Calculated properties

* C [Fd-3m, no. 227], substitutional gold atom (Au<sub>C</sub>), charge -1, spin 1, about C3v symmetry, nucleus: C with 4 C at 1.52 to 1.55 Å, 3.94 Å from the atom with the most spin, mean of 6 alike: PBEsol on HSE06 geometries isotropic ¹³C hyperfine coupling constant 18.2 MHz, ¹³C anisotropic hyperfine parameter b (A∥ = a + 2b) 1.78 MHz, integrated spin magnetization in the atom's Voronoi volume 0.030 electrons
* amorphous phase of In-Ga-Zn-O with 5:1:6 cation stoichiometry, O atom (bonded to 3 In and 1 Zn; 3.75 Å from the defect) at interstitial H (charge +1; as a hydroxyl; nearest metals In at 2.6 Å, In at 2.7 Å, In at 2.7 Å, Zn at 2.9 Å and Ga at 2.9 Å): r2SCAN (remark: such values missed their lab check; a learned potential made the glass; includes a lasting rearrangement of the glass) C_Q(¹⁷O) 2.96 MHz, electric field gradient asymmetry parameter 0.63
* CH<sub>3</sub>CH(CH<sub>2</sub>)CH<sub>3</sub> ligand loss, Al(CH<sub>3</sub>CH(CH<sub>2</sub>)CH<sub>3</sub>)3* → Al(CH<sub>3</sub>CH(CH<sub>2</sub>)CH<sub>3</sub>)2* + CH<sub>3</sub>CH(CH<sub>2</sub>)CH<sub>3</sub>*, on the Al/Sc-terminated Al<sub>3</sub>Sc(111) surface carrying 6.9 preadsorbed Cl atoms per nm², in-plane cell area 2.03 nm²: r2SCAN+rVV10//rev-vdW-DF2 (remark: the same calculation in rev-vdW-DF2 missed its lab check on clean surfaces' barriers; the layer rearranges into a higher form than its reference, and a lower one may exist; it binds differently on the clean surface) difference in gas-referenced transition-state energy between the covered and clean surfaces (covered − clean) 1.37 eV
* Si(100)-(2×1), with one H on each dimer atom, gain peak (mostly the antisymmetric deformation of CH3 bonded to C) in the infrared difference spectrum (after less before, reacting groups only, field normal to the surface, 20 cm-1 line width) of the step Si-H* + Si(nPr)(OMe)3 → Si-Si(nPr)(OMe)2* + MeOH, 1.2 nm² cell: r2SCAN+rVV10 (remark: not checked against measurements; the product may have lower forms) IR intensity gain per cell, expressed as a single line of equal peak height 7.6 km/mol
* MgZnO<sub>2</sub> [Pmc2<sub>1</sub>, no. 26], tin dopant on a magnesium site (Sn<sub>Mg</sub>), chemically ordered alloy: r2SCAN with HSE06 band edges (remark: a charge may not be stable; the host's gap may be too narrow) ε(0/+) − E<sub>v</sub> 2.95 eV, E<sub>c</sub> − ε(0/+) 0.91 eV
* isolated Ta atom on suspended defect-free single-layer 2H-WSe<sub>2</sub>, strained 4% biaxially in tension: HSE06+rVV10 on r2SCAN+rVV10 geometries (remark: not checked against measurements; may not be converged; a trap on the path costs more to leave) energy barrier for passing through the monolayer from the landing site 0.56 eV
* pristine monoclinic WO<sub>3</sub>(001) slab after swapping 1.8 O atoms per nm² for 2 Cl atoms each, reaction O(surface) + Cl2(g) → 2 Cl(surface) + 1/2 O2(g), surface area of 1.08 nm² per cell: rev-vdW-DF2//r2SCAN+rVV10 (remark: not checked against measurements) average reaction energy from zero to this coverage 0.21 eV
* diffusion of the N vacancy along the Σ5 (310)[001] symmetric tilt grain boundary in rock-salt TiN: RPBE (remark: not checked against measurements) migration activation energy E<sub>a</sub>,m parallel to [001] 2.14 eV, migration activation energy E<sub>a</sub>,m parallel to [1-30] 2.26 eV, minimum migration barrier over directions, relative to the bulk value -1.19 eV, migration barrier in the easiest direction minus the bulk's, plus the segregation energy -1.48 eV